Relaxed structures from a DFT study of interstitial H in amorphous In-Ga-Mg oxide (In:Ga:Mg = 1:1:1)

They can include metastable forms and reference structures, such as a clean host or a free molecule. Learned potentials proposed many of the starting structures, and made any amorphous part.

A periodic cell (Ga22In22Mg22O88), relaxed in r2SCAN:
154
Lattice="12.4633 0 0 0 12.4633 0 0 0 12.4633" pbc="T T T"
Mg 4.117 7.616 0.117
Mg 9.117 3.798 0.191
O 6.336 11.196 0.164
In 4.263 11.46 0.196
O 10.702 9.813 0.315
O 8.595 0.801 0.625
O 3.57 2.523 0.668
O 0.657 11.745 0.849
Ga 11.763 0.844 0.902
Mg 8.374 7.239 0.995
Mg 6.633 9.424 0.996
O 4.484 9.466 0.962
O 10.704 2.611 1.148
O 0.247 5.225 1.053
O 0.388 8.091 1.193
O 0.728 1.832 1.554
Mg 1.803 6.396 1.567
O 5.921 1.325 1.665
Mg 11.424 6.659 1.719
O 6.681 7.642 1.804
O 3.352 12.026 1.949
In 7.227 12.101 1.941
In 0.543 10.002 2.027
Ga 9.413 1.595 2.12
O 2.945 4.746 2.089
Mg 9.861 9.749 2.139
Ga 1.686 0.357 2.159
O 8.486 3.427 2.216
O 3.553 7.304 2.172
O 8.012 10.234 2.192
O 10.683 0.162 2.307
In 12.272 3.617 2.27
O 9.814 7.743 2.255
Mg 3.289 2.956 2.53
Ga 3.968 9.017 2.675
O 10.925 5.164 3.04
In 6.796 2.585 3.124
O 2.263 9.51 3.312
O 11.378 10.043 3.38
O 8.236 1.012 3.491
In 4.321 0.469 3.594
O 2.469 1.504 3.558
O 1.142 6.562 3.584
O 0.825 11.836 3.551
O 4.84 2.661 3.811
In 3.67 5.885 3.766
In 6.859 7.941 3.772
Ga 11.409 11.941 3.892
O 6.045 11.964 3.858
In 9.252 4.394 3.984
O 8.244 6.228 4.137
Ga 9.654 7.431 4.098
O 5.124 9.154 4.103
O 0.528 3.688 4.217
Ga 1.696 8.054 4.43
O 5.542 6.502 4.699
O 11.597 1.14 4.812
O 7.525 3.553 4.937
In 12.173 5.52 4.919
O 11.228 7.436 4.935
O 8.622 8.813 4.875
Mg 1.86 10.912 4.897
In 1.025 1.896 5.068
Mg 7.334 0.269 5.229
O 3.586 11.736 5.338
O 3.218 4.585 5.365
O 3.086 7.345 5.399
Mg 11.504 9.316 5.418
Mg 5.357 10.662 5.351
Mg 6.764 5.307 5.537
O 10.418 11.235 5.494
O 1.017 9.3 5.598
O 10.368 4.598 5.78
In 4.351 2.918 5.851
Mg 4.864 7.884 6.045
Ga 8.877 10.291 5.995
O 7.208 10.961 6.061
Mg 10.405 0.735 6.247
O 5.768 1.258 6.316
O 2.602 1.893 6.493
O 8.542 0.964 6.694
O 0.624 5.767 6.83
O 1.144 11.999 6.764
Ga 2.912 0.075 6.896
In 2.739 5.841 6.949
In 7.437 2.744 6.963
O 5.668 4.087 6.968
O 7.892 5.929 6.976
O 5.113 9.559 7
Ga 9.49 5.107 7.305
O 11.591 8.954 7.422
In 1.143 8.975 7.692
O 5.213 7.002 7.908
Mg 6.738 10.239 7.931
O 9.098 10.397 7.901
O 11.112 0.977 8.014
Ga 5.707 0.695 8.129
O 8.995 3.536 8.198
O 2.523 7.5 8.224
Ga 0.14 12.425 8.325
O 4.046 12.361 8.318
Ga 12.258 5.456 8.427
Ga 6.803 6.287 8.402
O 10.497 6.012 8.543
Mg 8.827 0.004 8.568
Mg 4.294 8.789 8.679
Ga 10.665 9.771 8.745
O 2.492 10.107 8.715
O 12.307 3.624 8.811
O 2.993 4.789 8.813
O 6.903 11.997 8.794
O 6.359 2.242 8.881
Mg 10.599 2.61 9.123
In 4.876 3.812 9.126
O 11.878 11.069 9.341
In 1.661 2.933 9.467
O 1.354 0.734 9.551
O 3.564 2.218 9.587
O 6.706 4.821 9.557
O 7.916 7.25 9.575
O 6.057 9.616 9.776
Mg 7.871 3.05 9.892
Ga 3.286 0.399 9.995
O 9.116 1.499 9.987
O 0.468 6.215 9.98
In 2.54 6.486 10.133
O 10.336 8.758 10.271
In 9.658 6.39 10.502
Ga 2.316 9.757 10.503
Ga 6.804 8.232 10.676
O 3.451 8.354 10.732
Mg 6.609 11.435 10.671
O 8.724 11.356 10.78
O 10.312 4.216 10.958
O 4.953 0.395 11.083
O 0.663 9.556 11.236
O 2.724 11.449 11.189
Mg 0.204 11.536 11.218
O 1.515 3.74 11.386
O 4.692 4.126 11.377
Ga 9.428 0.486 11.479
In 12.228 4.898 11.523
Ga 9.384 9.809 11.488
In 6.498 5.198 11.643
O 5.706 7.09 11.577
O 11.262 0.418 11.671
O 7.293 3.184 11.823
Ga 11.871 8.488 12.007
O 11.032 6.833 12.069
O 7.988 8.737 12.057
In 5.426 2.148 12.218
O 2.8 6.088 12.182
O 8.435 5.711 12.284
Ga 3.041 4.191 12.44
